[HSE06] β-Si3N4 in P63/m, started as P63 (remark: doubtful: it includes the strain energy of another functional's geometry): energy relative to the P63/m structure = -0.01 meV/atom